Computed values

With DFT-r2SCAN, we obtain for C14 Fe2Hf [P6_3/mmc, hexagonal] a heat of formation of -0.24 eV/atom.
Calculations on Au2Sc2SnS4 [Cm] with r2SCAN+rVV10 yield a heat of formation of -1.30 eV/atom.
Calculations on NbCr2O6 [Fdd2, orthorhombic] with r2SCAN+U yield a heat of formation of -2.51 eV/atom.
Calculations on TaLa2LiO6 [P2_1/c, monoclinic] with DFT-r2SCAN yield a heat of formation of -3.39 eV/atom.
Calculations on GaZn2LiSe4 [I-42m, tetragonal] with r2SCAN+rVV10 yield a heat of formation of -0.93 eV/atom.
With DFT-r2SCAN, we obtain for Zn2Ba3O5 [Fmm2, orthorhombic] a heat of formation of -2.35 eV/atom.
With r2SCAN+rVV10, we obtain for In2CoCuSe5 [P1, triclinic] a heat of formation of -0.46 eV/atom.
With DFT-r2SCAN, we obtain for Sr3LaScN4 [P21/c] a heat of formation of -1.16 eV/atom.
Calculations on K2Ba3Ta2Re2O13 [Cmcm] with DFT-r2SCAN yield a heat of formation of -2.65 eV/atom.
With DFT-r2SCAN, we obtain for Ga2CdTe4 [P-42_1m, tetragonal] a heat of formation of -0.44 eV/atom.
Calculations on Zn3O [P3m1, trigonal] with DFT-r2SCAN yield a heat of formation of -0.64 eV/atom.
Calculations on RuAg4O5 [P-1, triclinic] with DFT-r2SCAN yield a heat of formation of -0.46 eV/atom.
With rev-vdW-DF2, we obtain for SiNBr [P21/c] a heat of formation of -0.96 eV/atom.
Calculations on BiTa7P [Cm, monoclinic] with r2SCAN+rVV10 yield a heat of formation of -0.28 eV/atom.
With DFT-r2SCAN, we obtain for NaTiHg [P21/c] a heat of formation of -0.13 eV/atom.
Calculations on FeCs3I3Br2F [Pc, monoclinic] with r2SCAN+U yield a heat of formation of -1.58 eV/atom.
With r2SCAN+rVV10, we obtain for SnTeS4 [P2/c] a heat of formation of -0.21 eV/atom.
With DFT-r2SCAN, we obtain for WVScO7 [P2_1/c, monoclinic] a heat of formation of -2.78 eV/atom.
Calculations on CaGe2 [P-3m1, trigonal] with DFT-r2SCAN yield a heat of formation of -0.54 eV/atom.
With r2SCAN+U+rVV10, we obtain for WMn2O7 [P2_1/c, monoclinic] a heat of formation of -1.95 eV/atom.
With r2SCAN+rVV10, we obtain for TiNi3Te5 [P-1, triclinic] a heat of formation of -0.39 eV/atom.
Calculations on Bi2O3 [R3, rhombohedral] with DFT-r2SCAN yield a heat of formation of -1.12 eV/atom. When Bi2O3 (P21/c) is measured, the formation enthalpy is -577 kJ/mol (298 K).
Calculations on Mg3NbO5 [P1] with DFT-r2SCAN yield a heat of formation of -2.90 eV/atom.
With DFT-r2SCAN, we obtain for YSr3Sb3 [P2_1/m, monoclinic] (nonmagnetic calculation) a heat of formation of -1.22 eV/atom.
With DFT-r2SCAN, we obtain for Ni2Pd2Cu [I4/mmm] a heat of formation of -0.02 eV/atom.
With DFT-r2SCAN, we obtain for RhFeYGe2 [P4/nmm, tetragonal] a heat of formation of -0.70 eV/atom.
With DFT-r2SCAN, we obtain for Co8Mn4Ge3P [I4/mmm, tetragonal] a heat of formation of -0.30 eV/atom.
With DFT-r2SCAN, we obtain for tetragonal Ru2Si3 [P-4c2, tetragonal] (nonmagnetic calculation) a heat of formation of -0.60 eV/atom.
Calculations on ZnHg3Te4 [I-42m, tetragonal] with r2SCAN+rVV10 yield a heat of formation of -0.25 eV/atom.
With DFT-r2SCAN, we obtain for La2PdSiO6 [I4mm] a heat of formation of -2.70 eV/atom.
Calculations on Cu2S [P43212] with r2SCAN+rVV10 yield a heat of formation of -0.20 eV/atom. Experimentally, Cu2S (orthorhombic) has a formation enthalpy of -79.5 kJ/mol (298 K).
Calculations on Zn3MgS4 [R-3, rhombohedral] with DFT-r2SCAN yield a heat of formation of -1.00 eV/atom.